formula  symmetry  case  method  remark  ⁶³Cu NQCC (eQV_zz/h) [MHz]
wurtzite ZnO  P63mc  Cu on Zn's site next to a vacancy of Zn, charge -2, spin 1/2, about Cs symmetry, nucleus: Cu with 4 O at 1.82 to 2.08 Å, part of the defect and with the most spin  DD-PBE0 on HSE06 geometries  not checked against measurements  -91.5
monoclinic HfO2  -  Cu incorporated on the Hf sublattice, charge 0, spin 1/2, about C1 symmetry, nucleus: Cu with 4 O at 1.81 to 1.89 Å, part of the defect, 3.06 Å from the atom with the most spin  DD-PBE0 on HSE06 geometries  not checked against measurements; a lower, rearranged state exists  97.7